- zinc-blende BP (space group F-43m), -0.8% uniaxial strain along [001]: r²SCAN strain energy 0.785 meV per atom, stress along the uniaxial loading direction (positive for tension) -2.691 GPa